* Ce2Ru2Al (Cmce): MACE-MPA-0 (machine-learned potential) energy of formation -0.51 eV/atom